First-principles data

GGA-PBE gives Te2MoO9 (space group Cmmm) an E_form of -1.13 eV/atom.